First-principles data

| Crystal | Symmetry | Functional | Remark | Hole mass (harmonic mean over directions) [m_e] |
|---|---|---|---|---|
| BaSrTiO4 | No. 107 | r2SCAN meta-GGA | doubtful | 1.408 |
| In2AlGaO6 | No. 8 | DFT-LDA | doubtful | 1.977 |
| BaSrHf2O6 | No. 65 | optB88-vdW | - | 1.248 |
| LaYSc2O6 | No. 8 | DFT-LDA | doubtful | 1.832 |